## rutile TiO2 with 1 Y for Ti and 1 V for Ti in 16 formula units, lowest arrangement found, stress-free, space group Cm
DFT-PBEsol results
remark: not checked against measurements; the rutile cell can't hold a distortion that may lower it; its symmetry isn't settled; a negative frequency is imaginary
lowest zone-center optical phonon (48-atom cell, no LO-TO splitting): -4 cm-1
highest zone-center optical phonon (48-atom cell, no LO-TO splitting): 832 cm-1